Calculated properties

formula, space group, system, observed, theory, result
cesium rubidium thallium chloride Cs2RbTlCl4, I4/mmm, +1% [001] uniaxial strain, -, hybrid DFT (HSE06), length of lattice vector a 6.823 angstrom; c 13.79 angstrom; D_calc 3.607 g/cm^3; mean NN distance 3.390 angstrom; shortest bond length from Tl to its first coordination sphere 3.354 angstrom; d_max from Tl to its first coordination shell 3.411 angstrom
anti-CdI2-type OTi2, P-3m1, -1% [1-100] uniaxial strain, "unstrained OTi2 (anti-CdI2 type, P-3m1): a = 2.96 Å (298 K); unstrained OTi2 (hexagonal, P-3m1): density = 5 g/cm³ (X-ray density)", DFT (r2SCAN), length of lattice vector a 2.933 angstrom; c 4.821 angstrom; D_calc 5.135 g/cm^3; mean NN distance 2.129 angstrom; shortest bond length from Ti to its first coordination sphere 2.129 angstrom; d_max from Ti to its first coordination shell 2.142 angstrom
CO3Rb, R-3c, -, -, DFT (r2SCAN), length of lattice vector a 5.754 angstrom; c 21.09 angstrom; D_calc 2.397 g/cm^3; mean NN distance 1.595 angstrom; shortest bond length from Rb to its first coordination sphere 2.905 angstrom; d_max from Rb to its first coordination shell 2.905 angstrom
Ba2MgIn3 intermetallic, Cm, +0.75% (001) biaxial strain, -, DFT (r2SCAN), length of lattice vector a 12.38 angstrom; cell parameter along the b axis 5.275 angstrom; c 8.651 angstrom; D_calc 5.327 g/cm^3; mean NN distance 3.218 angstrom; shortest bond length from Ba to its first coordination sphere 3.578 angstrom
NiAl intermetallic, Pmmn, -, "NiAl (B2, Pm-3m): density = 5.9 g/cm³", DFT (PBEsol), length of lattice vector a 2.696 angstrom; cell parameter along the b axis 3.592 angstrom; c 5.036 angstrom; D_calc 5.833 g/cm^3; mean NN distance 2.442 angstrom
Se3TeTiW, P3m1, -, -, rVV10, length of lattice vector a 3.462 angstrom; c 26.79 angstrom; D_calc 7.120 g/cm^3; mean NN distance 2.639 angstrom; shortest bond length from Te to its first coordination sphere 2.776 angstrom; d_max from Te to its first coordination shell 2.782 angstrom
Ge2MoSi2Ta, C2/m, -, -, DFT (r2SCAN), length of lattice vector a 8.789 angstrom; cell parameter along the b axis 3.294 angstrom; c 6.592 angstrom; D_calc 8.976 g/cm^3; mean NN distance 2.685 angstrom; β (conventional cell) 112.0 degrees
Ge2Si4Ta3, C222, -, -, DFT (r2SCAN), length of lattice vector a 4.837 angstrom; cell parameter along the b axis 8.403 angstrom; c 6.617 angstrom; D_calc 9.883 g/cm^3; mean NN distance 2.569 angstrom
Cd3HgZn2Te6, P3m1, at 1 GPa, -, hybrid DFT (HSE06), length of lattice vector a 4.504 angstrom; c 22.18 angstrom; D_calc 6.114 g/cm^3; mean NN distance 2.731 angstrom; shortest bond length from Zn to its first coordination sphere 2.645 angstrom; d_max from Zn to its first coordination shell 2.714 angstrom
GaAlP2, P-4m2, -2.4% biaxial strain in the (110) plane, -, DFT (r2SCAN), length of lattice vector a 3.861 angstrom; c 10.64 angstrom; D_calc 3.324 g/cm^3; mean NN distance 2.343 angstrom; shortest bond length from Ga to its first coordination sphere 2.342 angstrom; d_max from Ga to its first coordination shell 2.346 angstrom
MgAgAs-type AuScSn, -, 8 GPa, "AuScSn (MgAgAs type, F-43m) at ambient pressure: a = 6.419 Å", hybrid DFT (HSE06), length of lattice vector a 6.317 angstrom; D_calc 9.503 g/cm^3; mean NN distance 2.735 angstrom; shortest bond length from Sn to its first coordination sphere 2.735 angstrom; d_max from Sn to its first coordination shell 2.735 angstrom; relative volume variation -6.533 %
iron cobalt palladium nitride FeCo2PdN, P4/mmm, -, -, DFT (r2SCAN), length of lattice vector a 3.767 angstrom; c 3.887 angstrom; D_calc 8.853 g/cm^3; mean NN distance 2.052 angstrom; shortest bond length from N to its first coordination sphere 1.884 angstrom; d_max from N to its first coordination shell 1.944 angstrom